Relaxed structures from a DFT study of Y on Hf's site next to interstitial H in HfO2 (Pca21)

They can include metastable forms and reference structures, such as a clean host or a free molecule. Learned potentials proposed many of the starting structures, and made any amorphous part.

A periodic cell (HHf47O96Y, charge +1, net moment 1 μB), relaxed in HSE06:
145
Lattice="-5.245 -10.0681 5.0615 -5.245 5.0341 -10.1229 5.245 -5.0341 -10.1229" pbc="T T T"
Hf -0.167 -1.18 -17.697
O -1.371 0.245 -16.454
O -1.41 -4.783 -16.433
O -3.196 -2.866 -15.887
O -0.713 -2.125 -15.838
H -2.498 -3.406 -15.493
Hf -2.47 -6.223 -15.18
Hf 0.198 -3.847 -15.177
Hf -2.43 -1.006 -15.179
O -3.823 -5.229 -13.872
O -1.22 -4.832 -13.912
O -3.855 -0.145 -13.906
O -1.224 0.183 -13.91
O -4.539 -7.913 -13.36
O -1.917 -7.202 -13.358
O -2.07 -2.202 -13.405
O 0.654 -2.858 -13.349
O -4.365 -2.725 -13.28
Hf -2.788 -8.901 -12.654
Hf -0.165 -6.219 -12.651
Hf -5.42 -6.234 -12.633
Hf -2.752 -3.959 -12.576
Hf 2.448 -3.866 -12.646
Hf -0.168 -1.155 -12.619
Hf -2.805 1.214 -12.614
O -4.015 -10.261 -11.383
O -1.398 -9.878 -11.391
O -4.031 -5.229 -11.369
O 1.218 -5.233 -11.388
O -1.382 -4.88 -11.364
O 3.834 -4.84 -11.385
O -4.036 -0.17 -11.363
O -1.428 0.18 -11.387
O -5.94 -2.165 -10.86
O -0.726 -2.191 -10.865
O -3.325 -7.904 -10.838
O -5.945 -7.195 -10.816
O -0.701 -7.21 -10.833
O -3.303 -2.904 -10.768
O 1.905 -2.872 -10.843
O -3.328 2.181 -10.817
Hf -2.442 -11.24 -10.118
Hf -5.047 -8.881 -10.119
Hf 0.157 -8.907 -10.131
Hf -2.454 -6.227 -10.094
Hf 2.798 -6.215 -10.116
Hf -5.081 -3.856 -10.101
Hf 0.172 -3.868 -10.118
Hf -2.462 -1.182 -10.104
Hf -5.069 1.2 -10.092
O -3.843 -10.263 -8.851
O -1.215 -9.883 -8.859
O 1.404 -5.224 -8.864
O 4.03 -4.87 -8.851
O -1.232 -4.837 -8.863
O -6.468 0.176 -8.865
O -1.217 0.196 -8.858
O -3.848 -5.226 -8.848
O -6.468 -4.842 -8.842
O -3.842 -0.186 -8.845
O -1.93 -12.256 -8.32
O -4.544 -7.899 -8.308
O 0.715 -7.919 -8.271
O -7.167 -7.198 -8.298
O -1.916 -7.215 -8.321
O 3.337 -7.225 -8.305
O -4.555 -2.857 -8.29
O 0.7 -2.866 -8.309
O -7.167 -2.166 -8.309
O -1.916 -2.154 -8.293
O -4.542 2.165 -8.285
Hf 2.457 -8.969 -7.708
Hf -0.179 -11.262 -7.582
Hf -2.802 -8.903 -7.59
Hf -5.412 -6.201 -7.587
Hf -0.182 -6.197 -7.61
Hf -8.04 -3.862 -7.583
Hf 2.445 -3.863 -7.604
Hf -2.796 -3.847 -7.596
Hf -5.411 -1.175 -7.572
Hf -0.171 -1.165 -7.587
Hf -2.782 1.173 -7.586
O 1.29 -10.311 -6.394
O -1.491 -9.97 -6.364
O -4.075 -10.253 -6.325
O -9.27 -5.229 -6.325
O -4.012 -5.224 -6.329
O 1.254 -5.248 -6.323
O -6.636 -4.835 -6.322
O -1.389 -4.769 -6.339
O -4.023 -0.186 -6.322
O -1.4 0.2 -6.327
O -0.695 -12.247 -5.764
O -3.307 -7.906 -5.774
O -5.949 -7.202 -5.783
O -0.708 -7.082 -5.843
O -8.562 -2.892 -5.753
O -3.332 -2.853 -5.776
O 1.92 -2.874 -5.775
O -5.955 -2.149 -5.769
O -0.693 -2.136 -5.756
O -3.327 2.174 -5.774
Y 0.062 -8.918 -5.08
Hf -7.687 -6.191 -5.052
Hf -2.43 -6.189 -5.087
Hf -5.068 -3.858 -5.065
Hf 0.165 -3.833 -5.068
Hf -2.451 -1.167 -5.055
Hf 0.169 -13.939 -5.047
Hf -2.471 -11.272 -5.04
Hf -5.077 -8.879 -5.049
O -3.861 -10.27 -3.798
O -9.083 -5.237 -3.788
O -3.831 -5.225 -3.801
O -6.457 -4.842 -3.797
O -1.243 -4.808 -3.799
O -3.845 -0.175 -3.797
O -1.221 0.196 -3.796
O -1.282 -9.952 -3.727
O -4.499 -7.885 -3.256
O -1.787 -7.265 -3.299
O -7.15 -7.209 -3.253
O -4.544 -2.865 -3.251
O -1.909 -12.284 -3.249
O 0.689 -2.854 -3.235
O -1.935 -2.149 -3.234
Hf -2.785 -8.919 -2.533
Hf -5.407 -6.209 -2.533
Hf -0.207 -6.087 -2.495
Hf -2.813 -3.842 -2.53
Hf -0.178 -1.161 -2.527
O -4.017 -10.259 -1.269
O -4.027 -5.221 -1.286
O -1.415 -4.832 -1.263
O -1.398 -9.871 -1.237
O -3.323 -7.903 -0.731
O -5.943 -7.204 -0.721
O -3.329 -2.875 -0.697
O -0.703 -2.166 -0.713
Hf -2.452 -11.238 0.012
Hf -5.076 -8.896 0.004
Hf -2.454 -6.24 -0.012
O -3.856 -5.249 1.206
O -3.842 -10.257 1.266
O -4.54 -7.906 1.816

A periodic cell (HHf47O96Y), relaxed in HSE06:
145
Lattice="-5.245 -10.0681 5.0615 -5.245 5.0341 -10.1229 5.245 -5.0341 -10.1229" pbc="T T T"
Hf -0.162 -1.187 -17.701
O -1.407 -4.781 -16.443
O -1.364 0.238 -16.449
O -3.176 -2.872 -15.857
O -0.687 -2.131 -15.858
H -2.466 -3.427 -15.506
Hf -2.47 -6.213 -15.181
Hf 0.208 -3.849 -15.174
Hf -2.394 -1.02 -15.143
O -3.814 -5.258 -13.874
O -1.222 -4.823 -13.933
O -3.832 -0.162 -13.903
O -1.207 0.222 -13.91
O -4.544 -7.918 -13.352
O -1.908 -7.212 -13.37
O 0.716 -2.865 -13.358
O -1.912 -2.158 -13.383
O -4.503 -2.841 -13.222
Hf -2.787 -8.898 -12.657
Hf -0.178 -6.2 -12.66
Hf -5.415 -6.221 -12.633
Hf -2.803 -3.851 -12.618
Hf 2.461 -3.867 -12.647
Hf -0.171 -1.182 -12.64
Hf -2.8 1.202 -12.619
O -4.008 -10.261 -11.386
O -1.396 -9.874 -11.39
O -4.028 -5.228 -11.367
O 1.221 -5.238 -11.393
O -1.395 -4.848 -11.39
O 3.842 -4.849 -11.38
O -4.032 -0.187 -11.375
O -1.417 0.187 -11.386
O -3.316 -7.896 -10.845
O -5.941 -7.189 -10.812
O -0.699 -7.196 -10.839
O -3.301 -2.889 -10.765
O 1.913 -2.883 -10.84
O -5.948 -2.162 -10.82
O -0.704 -2.173 -10.837
O -3.331 2.172 -10.821
Hf -2.438 -11.24 -10.116
Hf -5.037 -8.874 -10.124
Hf 0.155 -8.897 -10.135
Hf -2.453 -6.199 -10.12
Hf 2.797 -6.218 -10.114
Hf -5.08 -3.864 -10.114
Hf 0.169 -3.871 -10.127
Hf -2.454 -1.172 -10.108
Hf -5.076 1.175 -10.116
O -3.836 -10.259 -8.854
O -1.211 -9.878 -8.859
O 1.401 -5.227 -8.866
O 4.03 -4.876 -8.851
O -1.234 -4.833 -8.87
O -3.849 -0.192 -8.852
O -6.474 0.179 -8.867
O -1.227 0.196 -8.856
O -3.847 -5.224 -8.849
O -6.466 -4.838 -8.843
O -1.911 -12.256 -8.323
O -4.54 -7.892 -8.308
O 0.716 -7.913 -8.273
O -7.171 -7.189 -8.289
O -1.916 -7.21 -8.329
O 3.334 -7.225 -8.303
O -4.559 -2.861 -8.289
O 0.696 -2.876 -8.301
O -7.177 -2.157 -8.296
O -1.923 -2.151 -8.286
O -4.545 2.159 -8.299
Hf 2.453 -8.967 -7.705
Hf -0.174 -11.248 -7.573
Hf -2.798 -8.899 -7.585
Hf -5.412 -6.2 -7.586
Hf -0.189 -6.197 -7.606
Hf -8.041 -3.858 -7.58
Hf 2.445 -3.872 -7.597
Hf -2.8 -3.847 -7.596
Hf -5.415 -1.177 -7.578
Hf -0.173 -1.174 -7.585
Hf -2.787 1.171 -7.592
O 1.293 -10.3 -6.389
O -1.485 -9.965 -6.36
O -4.06 -10.253 -6.32
O 1.257 -5.259 -6.316
O -9.271 -5.231 -6.323
O -4.019 -5.217 -6.326
O -6.64 -4.835 -6.32
O -1.391 -4.769 -6.343
O -4.022 -0.187 -6.326
O -1.402 0.195 -6.324
O -0.696 -12.248 -5.763
O -3.316 -7.902 -5.774
O -5.95 -7.202 -5.78
O -0.715 -7.083 -5.838
O -3.331 -2.855 -5.774
O 1.926 -2.879 -5.77
O -5.95 -2.146 -5.772
O -0.688 -2.149 -5.752
O -3.315 2.174 -5.782
O -8.564 -2.892 -5.75
Hf -5.079 -8.892 -5.058
Hf -7.69 -6.198 -5.056
Hf -2.436 -6.189 -5.078
Hf -5.07 -3.85 -5.055
Hf 0.169 -3.856 -5.06
Hf -2.445 -1.176 -5.055
Hf 0.168 -13.938 -5.044
Hf -2.476 -11.268 -5.043
Y 0.068 -8.899 -5.019
O -3.876 -10.278 -3.794
O -9.081 -5.236 -3.791
O -3.838 -5.217 -3.802
O -6.459 -4.846 -3.797
O -1.22 -4.842 -3.8
O -3.837 -0.183 -3.799
O -1.215 0.188 -3.792
O -1.309 -9.965 -3.727
O -1.889 -7.239 -3.286
O -1.909 -12.294 -3.246
O -4.533 -7.902 -3.25
O -7.162 -7.205 -3.25
O -4.539 -2.859 -3.243
O 0.697 -2.859 -3.238
O -1.925 -2.164 -3.238
Hf -2.798 -8.918 -2.534
Hf -5.409 -6.213 -2.535
Hf -0.174 -6.206 -2.512
Hf -2.795 -3.861 -2.528
Hf -0.172 -1.171 -2.525
O -4.024 -10.264 -1.261
O -4.031 -5.223 -1.287
O -1.413 -4.848 -1.265
O -1.405 -9.872 -1.237
O -3.328 -7.907 -0.723
O -5.941 -7.202 -0.722
O -3.322 -2.883 -0.692
O -0.704 -2.176 -0.718
Hf -2.453 -11.241 0.014
Hf -5.076 -8.894 0.008
Hf -2.456 -6.233 -0.018
O -3.86 -5.244 1.207
O -3.84 -10.255 1.269
O -4.541 -7.904 1.822

A periodic cell (HHf47O96Y, charge -2), relaxed in HSE06:
145
Lattice="-5.245 -10.0681 5.0615 -5.245 5.0341 -10.1229 5.245 -5.0341 -10.1229" pbc="T T T"
Hf -0.172 -1.156 -17.662
O -1.411 -4.843 -16.442
O -1.458 0.189 -16.428
O -0.723 -2.185 -15.891
Hf -2.443 -6.222 -15.176
Hf 0.166 -3.861 -15.186
Hf -2.458 -1.163 -15.143
O -3.825 -5.198 -13.944
O -1.211 -4.845 -13.91
O -3.894 -0.218 -13.944
O -1.134 0.04 -13.93
O -4.506 -7.865 -13.434
O -4.554 -2.871 -13.355
O 0.711 -2.875 -13.381
O -1.931 -7.203 -13.342
O -1.928 -2.197 -13.339
Hf -5.404 -6.181 -12.738
Hf 2.451 -3.862 -12.656
Hf -2.831 -8.906 -12.627
Hf -0.179 -6.213 -12.649
Hf -2.796 -3.863 -12.636
Hf -0.145 -1.198 -12.628
Y -2.724 1.296 -12.589
O -4.067 -10.221 -11.36
O -1.422 -9.868 -11.377
O -4.044 -5.225 -11.408
O 1.212 -5.233 -11.391
O -1.415 -4.861 -11.383
O 3.821 -4.839 -11.38
O -4.045 -0.222 -11.331
O -1.308 0.142 -11.321
O -5.959 -7.23 -11.11
O 1.908 -2.864 -10.863
O -3.363 -7.883 -10.795
O -0.705 -7.208 -10.831
O -3.331 -2.879 -10.814
O -5.949 -2.176 -10.821
O -0.72 -2.214 -10.832
O -3.347 2.128 -10.563
Hf -2.483 -11.212 -10.108
Hf 0.175 -8.893 -10.119
Hf -2.463 -6.212 -10.112
Hf 2.808 -6.214 -10.117
Hf -5.072 -3.866 -10.117
Hf 0.171 -3.873 -10.122
Hf -2.453 -1.166 -10.112
Hf -5.076 1.169 -10.072
Hf -5.188 -8.738 -9.981
O -1.194 -9.881 -8.86
O -6.755 -7.472 -8.859
O -3.855 -5.223 -8.876
O 1.417 -5.224 -8.863
O -6.508 -4.868 -8.863
O -1.216 -4.845 -8.854
O -3.804 -10.221 -8.833
O 4.037 -4.842 -8.846
O -3.844 -0.211 -8.817
O -6.469 0.168 -8.835
O -1.217 0.184 -8.827
O -1.92 -12.23 -8.298
O 0.708 -7.899 -8.303
O -1.894 -7.199 -8.308
O 3.325 -7.205 -8.32
O -4.56 -2.882 -8.29
O 0.697 -2.864 -8.335
O -7.162 -2.185 -8.291
O -1.934 -2.182 -8.3
O -4.467 -7.874 -8.186
O -4.6 2.135 -8.195
Hf -0.152 -11.247 -7.603
Hf -2.758 -8.888 -7.575
Hf 2.46 -8.89 -7.585
Hf -0.159 -6.197 -7.588
Hf -8.037 -3.894 -7.597
Hf -2.81 -3.886 -7.593
Hf 2.463 -3.848 -7.6
Hf -5.411 -1.183 -7.566
Hf -0.182 -1.192 -7.581
Hf -2.802 1.198 -7.588
Hf -5.551 -6.228 -7.534
H -7.556 -6.49 -7.089
O -3.983 -10.279 -6.325
O 1.225 -10.255 -6.335
O -1.364 -9.876 -6.338
O -4.015 -5.256 -6.334
O -9.312 -5.175 -6.325
O 1.209 -5.204 -6.343
O -1.406 -4.841 -6.327
O -6.554 -4.672 -6.284
O -4.024 -0.188 -6.31
O -1.417 0.199 -6.316
O 1.872 -2.82 -5.863
O -0.699 -12.236 -5.805
O 1.917 -7.889 -5.783
O -0.697 -7.19 -5.78
O -8.567 -2.85 -5.798
O -3.326 -2.869 -5.781
O -0.725 -2.165 -5.784
O -3.323 2.179 -5.754
O -3.277 -7.941 -5.709
O -5.896 -7.205 -5.708
O -5.91 -2.113 -5.714
Hf 0.166 -13.917 -5.053
Hf -2.447 -11.239 -5.093
Hf 0.184 -8.875 -5.073
Hf -7.684 -6.188 -5.116
Hf -2.457 -6.203 -5.058
Hf 0.181 -3.858 -5.054
Hf -2.459 -1.171 -5.062
Hf -5.05 -8.934 -5.043
Hf -5.056 -3.858 -5.047
O -3.836 -10.264 -3.804
O -1.232 -9.849 -3.831
O -9.091 -5.229 -3.795
O -3.843 -5.221 -3.794
O -6.47 -4.839 -3.783
O -1.233 -4.815 -3.789
O -3.84 -0.194 -3.792
O -1.215 0.2 -3.798
O -1.919 -12.241 -3.336
O 0.694 -2.781 -3.317
O -4.547 -7.9 -3.222
O -7.17 -7.185 -3.21
O -1.917 -7.174 -3.231
O -4.54 -2.868 -3.215
O -1.939 -2.153 -3.236
Hf -2.798 -8.869 -2.55
Hf -5.441 -6.207 -2.524
Hf -0.145 -6.179 -2.524
Hf -2.79 -3.861 -2.519
Hf -0.178 -1.161 -2.542
O -4.041 -10.231 -1.3
O -1.397 -9.857 -1.298
O -4.034 -5.22 -1.263
O -1.411 -4.849 -1.255
O -3.321 -7.897 -0.718
O -5.948 -7.189 -0.697
O -3.319 -2.868 -0.701
O -0.698 -2.177 -0.732
Hf -2.415 -11.241 -0.091
Hf -5.073 -8.89 -0.013
Hf -2.441 -6.219 0.009
O -3.822 -10.28 1.23
O -3.828 -5.223 1.264
O -4.53 -7.909 1.798

A periodic cell (HHf47O96Y, charge +1, net moment 1 μB), relaxed in DD-r2SCAN (21.2% exact exchange):
145
Lattice="-5.2256 -10.0338 5.043 -5.2256 5.0169 -10.086 5.2256 -5.0169 -10.086" pbc="T T T"
Hf -0.165 -1.175 -17.636
O -1.397 -4.765 -16.377
O -1.357 0.244 -16.396
O -3.178 -2.867 -15.808
O -0.7 -2.115 -15.776
H -2.484 -3.41 -15.42
Hf -2.46 -6.203 -15.124
Hf 0.202 -3.838 -15.125
Hf -2.412 -1.011 -15.115
O -1.214 -4.813 -13.867
O -3.861 -0.176 -13.854
O -1.233 0.201 -13.862
O -3.805 -5.198 -13.827
O -4.525 -7.888 -13.307
O -1.915 -7.17 -13.298
O 0.665 -2.864 -13.293
O -2.036 -2.177 -13.335
O -4.405 -2.737 -13.222
Hf -2.777 -8.874 -12.614
Hf -5.395 -6.205 -12.592
Hf -0.161 -6.197 -12.608
Hf 2.444 -3.859 -12.605
Hf -0.182 -1.17 -12.589
Hf -2.794 1.202 -12.572
Hf -2.718 -3.93 -12.533
O -1.386 -9.84 -11.355
O 1.224 -5.224 -11.35
O -3.992 -10.232 -11.349
O -4.006 -5.21 -11.336
O -1.368 -4.858 -11.329
O 3.832 -4.821 -11.347
O -4.02 -0.173 -11.323
O -1.418 0.181 -11.348
O -3.306 -7.885 -10.792
O -5.914 -7.162 -10.771
O -0.691 -7.179 -10.782
O 1.909 -2.877 -10.792
O -0.716 -2.182 -10.813
O -5.915 -2.15 -10.815
O -3.308 2.163 -10.769
O -3.288 -2.895 -10.73
Hf -2.435 -11.202 -10.087
Hf -5.03 -8.854 -10.088
Hf 0.153 -8.88 -10.095
Hf -2.447 -6.206 -10.062
Hf 2.788 -6.193 -10.083
Hf 0.175 -3.86 -10.082
Hf -5.063 -3.845 -10.07
Hf -2.454 -1.175 -10.071
Hf -5.05 1.195 -10.054
O -3.843 -10.24 -8.828
O -1.222 -9.847 -8.835
O -3.842 -5.214 -8.823
O 1.393 -5.216 -8.833
O -6.451 -4.822 -8.817
O -1.235 -4.818 -8.836
O 4.008 -4.848 -8.822
O -3.834 -0.193 -8.815
O -6.45 0.176 -8.837
O -1.219 0.198 -8.829
O -1.923 -12.212 -8.286
O -4.535 -7.88 -8.273
O -7.151 -7.166 -8.257
O -1.918 -7.186 -8.28
O 3.318 -7.197 -8.266
O -4.543 -2.855 -8.254
O 0.693 -2.868 -8.267
O -7.147 -2.154 -8.271
O -1.915 -2.142 -8.255
O 0.703 -7.905 -8.22
O -4.531 2.148 -8.245
Hf 2.45 -8.941 -7.679
Hf -0.178 -11.228 -7.564
Hf -2.8 -8.882 -7.57
Hf -5.393 -6.182 -7.564
Hf -0.182 -6.176 -7.582
Hf -8.009 -3.855 -7.56
Hf 2.44 -3.856 -7.577
Hf -2.785 -3.838 -7.573
Hf -0.169 -1.163 -7.563
Hf -2.769 1.165 -7.562
Hf -5.39 -1.171 -7.547
O 1.296 -10.29 -6.378
O -1.486 -9.941 -6.354
O -4.057 -10.231 -6.309
O -9.227 -5.219 -6.308
O -3.991 -5.214 -6.312
O 1.259 -5.238 -6.303
O -6.603 -4.816 -6.305
O -1.378 -4.75 -6.322
O -3.999 -0.194 -6.303
O -1.386 0.2 -6.308
O -5.919 -7.174 -5.755
O -0.698 -7.044 -5.806
O -0.685 -12.199 -5.735
O -3.287 -7.892 -5.746
O -8.521 -2.893 -5.724
O -3.314 -2.855 -5.746
O 1.922 -2.877 -5.739
O -5.926 -2.137 -5.74
O -0.683 -2.127 -5.725
O -3.305 2.157 -5.747
Y 0.057 -8.899 -5.09
Hf -2.428 -6.169 -5.073
Hf -5.052 -3.851 -5.052
Hf 0.164 -3.828 -5.056
Hf 0.169 -13.895 -5.034
Hf -2.466 -11.235 -5.027
Hf -5.06 -8.86 -5.04
Hf -7.659 -6.171 -5.039
Hf -2.442 -1.166 -5.041
O -3.854 -10.243 -3.789
O -9.058 -5.226 -3.78
O -3.829 -5.215 -3.792
O -6.442 -4.821 -3.789
O -1.257 -4.778 -3.791
O -3.834 -0.187 -3.787
O -1.221 0.197 -3.787
O -1.281 -9.91 -3.721
O -1.797 -7.226 -3.272
O -1.908 -12.233 -3.225
O -4.492 -7.87 -3.237
O -7.132 -7.178 -3.233
O -4.537 -2.865 -3.231
O 0.679 -2.864 -3.213
O -1.935 -2.134 -3.209
Hf -2.777 -8.89 -2.528
Hf -5.387 -6.189 -2.529
Hf -0.226 -6.042 -2.485
Hf -2.81 -3.828 -2.524
Hf -0.174 -1.16 -2.522
O -3.994 -10.234 -1.269
O -4.007 -5.211 -1.284
O -1.409 -4.804 -1.258
O -1.384 -9.831 -1.24
O -3.306 -7.887 -0.719
O -5.915 -7.175 -0.712
O -3.313 -2.873 -0.682
O -0.693 -2.152 -0.7
Hf -2.442 -11.2 0.006
Hf -5.058 -8.871 -0.001
Hf -2.449 -6.219 -0.013
O -3.85 -5.237 1.2
O -3.835 -10.233 1.256
O -4.527 -7.891 1.816

A periodic cell (HHf47O96Y), relaxed in DD-r2SCAN (21.2% exact exchange):
145
Lattice="-5.2256 -10.0338 5.043 -5.2256 5.0169 -10.086 5.2256 -5.0169 -10.086" pbc="T T T"
Hf -0.162 -1.182 -17.64
O -1.394 -4.762 -16.389
O -1.354 0.241 -16.394
O -3.162 -2.866 -15.794
O -0.681 -2.119 -15.791
H -2.458 -3.416 -15.436
Hf -2.462 -6.192 -15.129
Hf 0.206 -3.839 -15.124
Hf -2.388 -1.016 -15.092
O -1.226 -4.801 -13.887
O -3.827 -0.169 -13.857
O -1.212 0.228 -13.863
O -3.807 -5.246 -13.827
O -4.534 -7.899 -13.294
O -1.907 -7.181 -13.312
O 0.706 -2.864 -13.301
O -1.913 -2.144 -13.326
O -4.494 -2.841 -13.16
Hf -2.777 -8.871 -12.614
Hf -5.395 -6.198 -12.591
Hf -0.177 -6.178 -12.617
Hf 2.451 -3.857 -12.604
Hf -2.791 -3.841 -12.573
Hf -0.171 -1.177 -12.598
Hf -2.79 1.194 -12.577
O -1.385 -9.836 -11.353
O 1.224 -5.227 -11.356
O -1.383 -4.828 -11.353
O -3.987 -10.232 -11.349
O -4.007 -5.217 -11.329
O 3.834 -4.827 -11.343
O -4.009 -0.194 -11.338
O -1.405 0.191 -11.348
O -3.297 -7.878 -10.796
O -5.914 -7.159 -10.764
O -0.69 -7.164 -10.79
O 1.912 -2.882 -10.792
O -0.697 -2.16 -10.79
O -5.921 -2.147 -10.771
O -3.312 2.156 -10.772
O -3.282 -2.888 -10.715
Hf -2.431 -11.2 -10.083
Hf 0.153 -8.869 -10.1
Hf -5.021 -8.846 -10.09
Hf -2.446 -6.177 -10.086
Hf 2.785 -6.196 -10.081
Hf -5.063 -3.852 -10.082
Hf 0.167 -3.86 -10.094
Hf -2.446 -1.166 -10.075
Hf -5.058 1.167 -10.083
O -3.831 -10.231 -8.825
O -1.216 -9.839 -8.832
O -3.841 -5.212 -8.821
O 1.388 -5.215 -8.838
O 4.007 -4.854 -8.822
O -6.451 -4.816 -8.816
O -1.238 -4.811 -8.842
O -3.843 -0.197 -8.824
O -6.458 0.183 -8.84
O -1.23 0.2 -8.828
O -1.911 -12.208 -8.285
O -4.531 -7.873 -8.269
O -1.917 -7.178 -8.288
O 3.314 -7.193 -8.263
O 0.686 -2.874 -8.262
O -7.158 -2.143 -8.256
O -4.535 2.143 -8.26
O 0.705 -7.894 -8.232
O -7.152 -7.158 -8.25
O -4.55 -2.86 -8.25
O -1.923 -2.136 -8.246
Hf 2.444 -8.936 -7.677
Hf -2.789 -8.872 -7.562
Hf -5.393 -6.177 -7.562
Hf -0.188 -6.173 -7.581
Hf 2.436 -3.862 -7.572
Hf -8.011 -3.848 -7.556
Hf -2.791 -3.836 -7.573
Hf -5.396 -1.171 -7.554
Hf -0.172 -1.169 -7.56
Hf -2.777 1.165 -7.568
Hf -0.174 -11.209 -7.55
O 1.295 -10.271 -6.368
O -4.039 -10.225 -6.301
O -1.476 -9.929 -6.343
O -9.23 -5.22 -6.304
O -3.998 -5.205 -6.307
O 1.259 -5.245 -6.299
O -6.61 -4.814 -6.301
O -1.38 -4.745 -6.325
O -4 -0.193 -6.307
O -1.39 0.199 -6.305
O -5.922 -7.171 -5.75
O -0.705 -7.045 -5.806
O -3.298 2.159 -5.753
O -0.687 -12.199 -5.733
O -3.297 -7.883 -5.744
O -8.526 -2.891 -5.719
O -3.314 -2.853 -5.744
O 1.924 -2.877 -5.739
O -5.922 -2.133 -5.742
O -0.68 -2.134 -5.721
Hf -2.43 -6.165 -5.063
Hf 0.165 -13.893 -5.029
Hf -2.469 -11.228 -5.028
Hf -5.061 -8.864 -5.043
Y 0.065 -8.868 -5.006
Hf -7.663 -6.176 -5.041
Hf -5.053 -3.84 -5.04
Hf 0.166 -3.845 -5.045
Hf -2.438 -1.17 -5.04
O -3.869 -10.249 -3.784
O -9.057 -5.225 -3.781
O -3.832 -5.205 -3.791
O -6.443 -4.825 -3.787
O -1.225 -4.819 -3.79
O -3.831 -0.19 -3.79
O -1.219 0.192 -3.783
O -1.313 -9.928 -3.717
O -1.888 -7.208 -3.267
O -1.909 -12.245 -3.224
O -4.524 -7.883 -3.229
O -7.143 -7.173 -3.229
O -4.529 -2.857 -3.221
O 0.687 -2.859 -3.217
O -1.925 -2.149 -3.216
Hf -2.788 -8.889 -2.527
Hf -5.389 -6.19 -2.529
Hf -0.174 -6.182 -2.507
Hf -2.785 -3.849 -2.522
Hf -0.172 -1.166 -2.519
O -4.003 -10.235 -1.261
O -4.009 -5.212 -1.284
O -1.401 -4.826 -1.265
O -1.393 -9.834 -1.238
O -3.311 -7.888 -0.711
O -5.914 -7.171 -0.711
O -3.304 -2.882 -0.678
O -0.696 -2.162 -0.706
Hf -2.446 -11.202 0.01
Hf -5.059 -8.867 0.005
Hf -2.449 -6.209 -0.02
O -3.854 -5.231 1.202
O -3.834 -10.227 1.26
O -4.532 -7.885 1.824
